Simulation summary

Compound & Functional & Remark & Φ$_{Bp}$ [eV] \\
\hline
single-layer PbI$_{2}$ supported on NbC(100) & r²SCAN+rVV10 with HSE06 band edges & this method failed a lab check: a barrier's change between two contacts, against spectra & 3.039 \\
Al$_{3}$Co/amorphous HfO$_{2}$ interface & r²SCAN with HSE06 band edges & a learned potential made the glass; doubtful & 4.474 \\
crystalline MoNi/amorphous ZrO$_{2}$ interface, with 7 O/nm² at the interface & r²SCAN with HSE06 band edges & a learned potential made the glass; doubtful & 3.234 \\
Al$_{3}$Ir/amorphous SiO$_{2}$ interface & r²SCAN with HSE06 band edges & a learned potential made the glass; doubtful & 5.343 \\